DFT results

According to HSE06, TaAg2Pt2 (Cm) has an atomic volume of 16.2 Å^3/atom. At the HSE06 level, a (10-10) slab of V₆Au (R-3) (16.1 Å film) shows a calculated band gap of 0.00 eV.